Calculated properties

Formula  Symmetry  System  Functional  Remark  Result
TiPt2Ni  I-4m2  -  r2SCAN  -  DOS near EF (about ±0.2 eV) 0.663 states/eV per atom; average vF 2.848 10⁵ m/s; ħω_p (directional average) 3.846 eV; free-carrier plasma energy in the ab plane 3.424 eV; bare c-axis plasma frequency ωp,c 4.576 eV; directionally averaged resistivity–mean free path product 13.96 10⁻¹⁶ Ω m²
GeTe2 (germanium ditelluride)  P6_3mc  -  rVV10  doubtful  DOS near EF (about ±0.2 eV) 0.777 states/eV per atom
CaAuAs  P-6m2  +4.5% uniaxial strain along [1-100], other dimensions held  r2SCAN  -  DOS near EF (about ±0.2 eV) 0.207 states/eV per atom; average vF 3.906 10⁵ m/s; strain energy 18.58 meV atom⁻¹; applied uniaxial stress (σ > 0 for tension) 5.489 GPa
NbTiMo2  Imm2  -  r2SCAN+SOC  -  DOS near EF (about ±0.2 eV) 0.839 states/eV per atom; average vF 4.229 10⁵ m/s
PdAlO2  P63/mmc  on the lattice of PdGaO2  AM05  -  DOS near EF (about ±0.2 eV) 0.142 states/eV per atom
Ta3VW4  P4/mmm  -  LDA  -  DOS near EF (about ±0.2 eV) 0.688 states/eV per atom
CoAlGe  P4/nmm  -1% biaxial strain in the (110) plane  PBEsol  -  DOS near EF (about ±0.2 eV) 0.468 states/eV per atom; spin polarization near EF 20.12 %; largest local spin magnetic moment μ_spin 0.403 Bohr magnetons; strain energy 2.365 meV atom⁻¹; average in-plane normal stress (+ tensile, − compressive) -2.922 GPa
SrNi2Si2  I4/mmm  -2.4% biaxial strain in the (001) plane  HSE06  -  DOS near EF (about ±0.2 eV) 0.430 states/eV per atom; strain energy 11.36 meV atom⁻¹; average in-plane normal stress (+ tensile, − compressive) -3.552 GPa
AlHfBi  P4/nmm  on the lattice of MgHfBi  PBEsol  -  DOS near EF (about ±0.2 eV) 0.406 states/eV per atom
gamma''-NbNi3  I4/mmm  +1% uniaxial strain along [110]  r2SCAN+SOC  -  DOS near EF (about ±0.2 eV) 0.401 states/eV per atom; average vF 4.163 10⁵ m/s; strain energy 0.997 meV atom⁻¹; applied uniaxial stress (σ > 0 for tension) 2.616 GPa
Hf2Cu3Ga  R-3m  -  HSE06  -  DOS near EF (about ±0.2 eV) 0.458 states/eV per atom; spin polarization near EF 14.63 %; largest local spin magnetic moment μ_spin 0.789 Bohr magnetons
NbRu2Ge  Fm-3m  on the lattice of HfRu2Ge  r2SCAN+SOC  -  DOS near EF (about ±0.2 eV) 1.479 states/eV per atom; average vF 1.722 10⁵ m/s
NiAuPb2  P-3m1  -3.6% biaxial strain in the (10-10) plane  PBEsol  -  DOS near EF (about ±0.2 eV) 0.510 states/eV per atom; average vF 7.477 10⁵ m/s; average in-plane normal stress (+ tensile, − compressive) -4.488 GPa
BaAl2C2  P-3m1  -  r2SCAN  -  DOS near EF (about ±0.2 eV) 0.179 states/eV per atom
Y3Ir2Cu  P4/mmm  -  HSE06  doubtful  DOS near EF (about ±0.2 eV) 0.357 states/eV per atom
half-Heusler MgPtSb  -  +1% biaxial strain in the (110) plane, other dimensions held  r2SCAN-L  -  DOS near EF (about ±0.2 eV) 0.431 states/eV per atom; average vF 7.674 10⁵ m/s; strain energy 2.633 meV atom⁻¹; average in-plane normal stress (+ tensile, − compressive) 2.062 GPa
Ta2NbMo3C3  P3m1  -  r2SCAN+D3(BJ)-ATM  -  DOS near EF (about ±0.2 eV) 0.344 states/eV per atom
Sc4HfCu  P4/mmm  -  PBEsol  -  DOS near EF (about ±0.2 eV) 1.284 states/eV per atom; Hill-averaged shear modulus GH 37.61 GPa; Young's modulus (Voigt–Reuss–Hill average) 95.69 GPa; single-crystal elastic constant C11 124.5 GPa; single-crystal elastic constant C12 36.03 GPa; single-crystal elastic constant C13 50.15 GPa
BSi2Sb  I-42d  -  r2SCAN+rVV10  -  DOS near EF (about ±0.2 eV) 0.047 states/eV per atom
Sc2PdAu  Fm-3m  -  LDA  -  DOS near EF (about ±0.2 eV) 0.806 states/eV per atom; average vF 5.060 10⁵ m/s
BaRh2O6  P-31m  on the lattice of CaRh2O6  WC  -  DOS near EF (about ±0.2 eV) 0.573 states/eV per atom
Ti2MoSn  P4/mmm  -  r2SCAN+rVV10  -  DOS near EF (about ±0.2 eV) 0.582 states/eV per atom; average vF 3.302 10⁵ m/s
1T-vanadium ditelluride  -  -4.5% biaxial strain in the (0001) plane  HSE06+D3(BJ)  -  DOS near EF (about ±0.2 eV) 0.347 states/eV per atom; spin polarization near EF 42.91 %; largest local spin magnetic moment μ_spin 1.849 Bohr magnetons; strain energy 27.58 meV atom⁻¹; average in-plane normal stress (+ tensile, − compressive) -4.032 GPa
MnNi3S4  P-43m  -2.25% biaxial strain in the (110) plane  v2-sregTM  -  DOS near EF (about ±0.2 eV) 0.563 states/eV per atom
AgSn2Sb  R3m  -  r2SCAN+SOC  -  DOS near EF (about ±0.2 eV) 0.479 states/eV per atom; average vF 8.553 10⁵ m/s
TaN (tantalum nitride)  P-62m  at 8 GPa  HISS  -  DOS near EF (about ±0.2 eV) 0.057 states/eV per atom
Zr2CuAl2  P4/mbm  on the lattice of Zr2AuAl2  r2SCAN  -  DOS near EF (about ±0.2 eV) 0.428 states/eV per atom
Hf2PtSe6  P-3m1  on the lattice of Hf2PtS6  rVV10  -  DOS near EF (about ±0.2 eV) 0.161 states/eV per atom
Sr2Ca  I4/mmm  -  HSE06  doubtful: the average over energy may be far from the value at the Fermi level itself, and can even change the other way  DOS near EF (about ±0.2 eV) 0.960 states/eV per atom
YScC  P2/m  +2.4% uniaxial strain along [010], other dimensions held  PBEsol  -  DOS near EF (about ±0.2 eV) 0.949 states/eV per atom; strain energy 5.875 meV atom⁻¹; applied uniaxial stress (σ > 0 for tension) 3.713 GPa
ScHfZnCd  P4mm  on the lattice of ScHfZnIn  PBEsol  -  DOS near EF (about ±0.2 eV) 0.806 states/eV per atom; average vF 3.140 10⁵ m/s; ħω_p (directional average) 3.697 eV; free-carrier plasma energy in the ab plane 3.591 eV; bare c-axis plasma frequency ωp,c 3.901 eV; directionally averaged resistivity–mean free path product 15.21 10⁻¹⁶ Ω m²
NbW5Ta2  I4/mmm  on the lattice of NbW5Mo2  HSE06  -  DOS near EF (about ±0.2 eV) 0.430 states/eV per atom